Computed values

gaseous Ru(allyl), name: (allyl)ruthenium
functional: CCSD(T)//ωB97X-D3(BJ)
remark: not checked against measurements; a ground state's spin is unsure; lacks the spin-orbit correction
adiabatic electron affinity: 0.48 eV

gaseous InMe3(NHMe2), name: (dimethylamine)trimethylindium
functional: r2SCAN-D4//ωB97X-D3(BJ)
remark: not checked against measurements; the ion is at best metastable; a dipole-bound anion wouldn't show in this basis
adiabatic electron affinity (the anion is in loosely held pieces): -0.21 eV

gaseous GeH2(OMe)2, name: dimethoxygermane
functional: PBE0-D3(BJ)//ωB97X-D3(BJ)
remark: not checked against measurements; the ion is at best metastable
adiabatic electron affinity: -0.32 eV
anion vertical detachment energy: 1.71 eV

gaseous MoF3, name: molybdenum trifluoride
functional: ωB97M-V//ωB97X-D3(BJ)
remark: not checked against measurements; a ground state's spin is unsure
adiabatic electron affinity: 1.19 eV
anion vertical detachment energy: 2.21 eV

gaseous ClO2, name: chlorine dioxide
functional: ωB97M-V//ωB97X-D3(BJ)
adiabatic electron affinity: 2.12 eV

gaseous TaEtCl3, name: trichloro(ethyl)tantalum
functional: ωB97M-V//ωB97X-D3(BJ)
remark: not checked against measurements; a ground state's spin is unsure
adiabatic electron affinity: 1.44 eV
anion vertical detachment energy: 1.83 eV

gaseous NFCl, name: chlorofluoronitrogen
functional: ωB97M-V//ωB97X-D3(BJ)
remark: not checked against measurements; a ground state's spin is unsure
adiabatic electron affinity (the anion is in loosely held pieces): 1.65 eV

gaseous SnH3(OMe), name: trihydrido(methoxo)tin
functional: B2GP-PLYP-D3(BJ)//ωB97X-D3(BJ)
remark: not checked against measurements; the ion is at best metastable
adiabatic electron affinity: -0.07 eV
anion vertical detachment energy: 1.51 eV

gaseous HfF3(OH2), name: aquatrifluorohafnium
functional: ωB97M-V//ωB97X-D3(BJ)
remark: not checked against measurements
adiabatic electron affinity (the anion is in loosely held pieces): 0.88 eV

gaseous Fe(CO)2(SMe2), name: dicarbonyl(dimethyl sulfide)iron
functional: ωB97M-V//ωB97X-D3(BJ)
remark: not checked against measurements; a ground state's spin is unsure; spin-contaminated
adiabatic electron affinity: 0.58 eV

gaseous TiCpF2, name: (cyclopentadienyl)difluorotitanium
functional: ωB97M-V//ωB97X-D3(BJ)
remark: not checked against measurements; a ground state's spin is unsure
adiabatic electron affinity: 0.60 eV
anion vertical detachment energy: 0.96 eV

gaseous AlEt3, name: triethylaluminium
functional: B2GP-PLYP-D3(BJ)//ωB97X-D3(BJ)
remark: not checked against measurements; the ion is at best metastable
adiabatic electron affinity: 0.00 eV
anion vertical detachment energy: 0.71 eV

gaseous ZnEt(iPr), name: ethyl(isopropyl)zinc
functional: PBE0-D3(BJ)//ωB97X-D3(BJ)
remark: not checked against measurements; more diffuse functions might bind the anion more; the ion is at best metastable
adiabatic electron affinity: -0.33 eV
anion vertical detachment energy: 0.20 eV

gaseous Si(tBu)Cl2, name: (tert-butyl)dichlorosilicon
functional: ωB97M-V//ωB97X-D3(BJ)
adiabatic electron affinity: 2.35 eV

gaseous HfCpH2, name: (cyclopentadienyl)dihydridohafnium
functional: CCSD(T)//ωB97X-D3(BJ)
remark: not checked against measurements; a ground state's spin is unsure
adiabatic electron affinity: 0.52 eV
anion vertical detachment energy: 0.61 eV

gaseous C2H5, name: ethyl radical
functional: B2GP-PLYP-D3(BJ)//ωB97X-D3(BJ)
remark: more diffuse functions might bind the anion more; the ion is at best metastable
adiabatic electron affinity: -0.34 eV

gaseous SiH3O, name: siloxy radical
functional: PBE0-D3(BJ)//ωB97X-D3(BJ)
remark: this method's mean absolute error is over its lab check's limit
adiabatic electron affinity: 3.05 eV

gaseous SiMe2(iPr), name: isopropyldimethylsilicon
functional: r2SCAN-D4//ωB97X-D3(BJ)
remark: this method's mean absolute error is over its lab check's limit
adiabatic electron affinity: 0.83 eV

gaseous MoMeF, name: fluoro(methyl)molybdenum
functional: ωB97M-V//ωB97X-D3(BJ)
remark: not checked against measurements; a ground state's spin is unsure
adiabatic electron affinity: 0.93 eV
anion vertical detachment energy: 1.86 eV

gaseous ZnMe(SMe), name: (methanethiolato)(methyl)zinc
functional: B2GP-PLYP-D3(BJ)//ωB97X-D3(BJ)
remark: not checked against measurements; the ion is at best metastable
adiabatic electron affinity: -0.04 eV
anion vertical detachment energy: 0.90 eV

gaseous S2, name: disulfur
functional: r2SCAN-D4//ωB97X-D3(BJ)
remark: this method's mean absolute error is over its lab check's limit
adiabatic electron affinity: 1.52 eV

gaseous LiCl, name: lithium chloride
functional: PBE0-D3(BJ)//ωB97X-D3(BJ)
remark: this method's mean absolute error is over its lab check's limit
adiabatic electron affinity: 0.69 eV

gaseous ZnH(SiMe3), name: hydrido(trimethylsilyl)zinc
functional: r2SCAN-D4//ωB97X-D3(BJ)
remark: not checked against measurements; the ion is at best metastable
adiabatic electron affinity: -0.01 eV
anion vertical detachment energy: 0.50 eV

gaseous CH3CH2CH(CH3)N
functional: ωB97M-V//ωB97X-D3(BJ)
remark: not checked against measurements
adiabatic electron affinity: 0.33 eV

gaseous SiH(NCMe), name: (acetonitrile)hydridosilicon
functional: ωB97M-V//ωB97X-D3(BJ)
remark: not checked against measurements
adiabatic electron affinity: 1.15 eV

gaseous SiH3(SMe), name: (methanethiolato)silane
functional: B2GP-PLYP-D3(BJ)//ωB97X-D3(BJ)
remark: not checked against measurements; the ion is at best metastable
adiabatic electron affinity (the anion is in loosely held pieces): -0.08 eV
anion vertical detachment energy (the anion is in loosely held pieces): 3.19 eV

gaseous VCp, name: (cyclopentadienyl)vanadium
functional: r2SCAN-D4//ωB97X-D3(BJ)
remark: not checked against measurements; a ground state's spin is unsure
adiabatic electron affinity: 0.58 eV
anion vertical detachment energy: 0.56 eV

gaseous Ti(NH2)2(NMe2), name: diamido(dimethylamido)titanium
functional: CCSD(T)//ωB97X-D3(BJ)
remark: not checked against measurements; a ground state's spin is unsure; the ion is at best metastable
adiabatic electron affinity: -0.05 eV
anion vertical detachment energy: 0.29 eV

gaseous Mo(O)Me, name: methyloxomolybdenum
functional: PBE0-D3(BJ)//ωB97X-D3(BJ)
remark: not checked against measurements; a ground state's spin is unsure
adiabatic electron affinity: 0.88 eV
anion vertical detachment energy: 0.87 eV

gaseous CuCp(N2), name: (cyclopentadienyl)(dinitrogen)copper
functional: PBE0-D3(BJ)//ωB97X-D3(BJ)
remark: not checked against measurements; the ion is at best metastable
adiabatic electron affinity: -0.01 eV
anion vertical detachment energy: 0.88 eV

gaseous Hf(NMe2)3(NEtMe), name: tris(dimethylamido)(ethylmethylamido)hafnium
functional: r2SCAN-D4//ωB97X-D3(BJ)
remark: not checked against measurements; the ion is at best metastable
adiabatic electron affinity: -0.56 eV
anion vertical detachment energy: 0.58 eV

gaseous Ta(SiMe3)F3, name: trifluoro(trimethylsilyl)tantalum
functional: ωB97M-V//ωB97X-D3(BJ)
remark: not checked against measurements
adiabatic electron affinity: 1.19 eV